DFT results

Q: What does r2SCAN give for a neutral Sn antisite on the Ag site (10-fold site) in Ag12In6Sn (space group R-3, no. 148) (38-atom cell, from the pure elements)?
A: The defect formation energy is 0.2 eV.

Q: What does WC give for PtTiAl3 (space group P3m1)?
A: The density of states within about 0.4 eV of the Fermi level is 0.648 states/eV per atom.

Task: estimate the HSE06 result for a substitutional Si impurity at the C site in Lu3TlC (space group Pm-3m, no. 221) (1 in 8).
Answer: substitution energy 2.3 eV

Task: estimate the r2SCAN result for a neutral In-on-Ti antisite in Ti3In (space group Pm-3n) (32-atom cell, Ti-rich).
Answer: defect formation energy 1.0 eV

Task: estimate the LDA result for the (11-20) surface of CoNiSn4 (space group R-3m) (8.7 Å film).
Answer: work function 4.8 eV

Q: What does HSE06 give for a substitutional Ti impurity at the Sn site in stannite Cu2HgSnS4 (1 in 4)?
A: The substitution energy is -2.4 eV.

Task: estimate the r2SCAN result for the (010) surface of HfCoAs (space group Pnma) (9.4 Å film).
Answer: density of states within about 0.2 eV of the Fermi level 0.662 states/eV per atom

Task: estimate the LDA result for a neutral Ni-site vacancy (8-fold site) in Ni5Ge3 (space group P6_3/mcm, no. 193) (32-atom cell, Ni-rich) (remark: doubtful: it includes the strain energy of another functional's geometry).
Answer: defect formation energy 0.7 eV

Task: estimate the mBJ result for a substitutional W impurity at the Zn site in 2H-zinc selenide (1 in 18).
Answer: net spin moment of the cell 4 μB and largest spin moment on one atom 3.028 μB

Q: What does TM give for Mg2YNi (110) (space group Cmcm, no. 63) (11.1 Å film) (remark: doubtful: it includes the strain energy of another functional's geometry)?
A: The surface energy is 1.4 J/m².

Task: estimate the r2SCAN result for Lu substituting for La (12-fold site) in La3PdCu3 (space group C2) (1 in 15).
Answer: substitution energy 0.2 eV

Task: estimate the HSE06 result for Ga substituting for Zn (next to 4 Se) in HgZnSeTe (space group P-4m2) (1 in 8).
Answer: theoretical widest gap near the Fermi level 0.436 eV and theoretical gap between filled and empty levels 0.000 eV